r2SCAN on HSE06 geometries gives Tc on Zn's site in wurtzite ZnO (P63mc) (charge +2, spin 1/2, about Cs symmetry, nucleus: Tc with 5 O at 1.84 to 2.15 Å, part of the defect and with the most spin) (remark: transition-metal guests' couplings missed their lab check; the ground state is unsure; the orbital term is left out, and may be large) an isotropic hyperfine coupling constant a_iso of ⁹⁹Tc of -338 MHz and a ⁹⁹Tc dipolar hyperfine constant b (A∥ = a + 2b) of -122 MHz.

PBEsol on HSE06 geometries gives Tc_Ti in rutile O2Ti (P42/mnm) (charge +2, spin 1/2, about C2 symmetry, nucleus: Tc with 6 O at 1.74 to 2.12 Å, part of the defect and with the most spin) (remark: transition-metal guests' couplings missed their lab check; the orbital term is left out, and may be large) an isotropic hyperfine coupling constant a_iso of ⁹⁹Tc of -210 MHz and a ⁹⁹Tc dipolar hyperfine constant b (A∥ = a + 2b) of -128 MHz.

PBEsol on HSE06 geometries gives Tc_C in C (Fd-3m) (charge +1, spin 1, about Td symmetry, nucleus: Tc with 12 C at 1.84 to 2.58 Å, part of the defect and with the most spin) (remark: transition-metal guests' couplings missed their lab check; the orbital term is left out, and may be large) an isotropic hyperfine coupling constant a_iso of ⁹⁹Tc of -117 MHz and a ⁹⁹Tc dipolar hyperfine constant b (A∥ = a + 2b) of 0.00 MHz.

r2SCAN on HSE06 geometries gives Tc_Sn in rutile O2Sn (charge +2, spin 1/2, about D2h symmetry, nucleus: Tc with 6 O at 1.89 to 1.93 Å, part of the defect and with the most spin) (remark: transition-metal guests' couplings missed their lab check; the orbital term is left out, and may be large) an isotropic hyperfine coupling constant a_iso of ⁹⁹Tc of -268 MHz and a ⁹⁹Tc dipolar hyperfine constant b (A∥ = a + 2b) of -122 MHz.

DD-PBE0 on HSE06 geometries predicts that Tc_Si in 4H-CSi (P63mc) (4H polytype, charge 0, spin 1/2, on the quasi-cubic site of Si, about C1 symmetry, nucleus: Tc with 4 C at 1.97 to 2.04 Å, part of the defect and with the most spin) (remark: transition-metal guests' couplings missed their lab check; the orbital term is left out, and may be large) has an isotropic hyperfine coupling constant a_iso of ⁹⁹Tc of -223 MHz and a ⁹⁹Tc dipolar hyperfine constant b (A∥ = a + 2b) of 105 MHz.

r2SCAN on HSE06 geometries predicts that Tc on Ga's site in beta-Ga2O3 (C2/m) (charge +3, spin 1/2, on the Ga site with 4 O at a mean 1.84 Å, about Cs symmetry, nucleus: Tc with 4 O at 1.73 to 1.76 Å, part of the defect and with the most spin) (remark: transition-metal guests' couplings missed their lab check; the orbital term is left out, and may be large) has an isotropic hyperfine coupling constant a_iso of ⁹⁹Tc of -144 MHz and a ⁹⁹Tc dipolar hyperfine constant b (A∥ = a + 2b) of 102 MHz.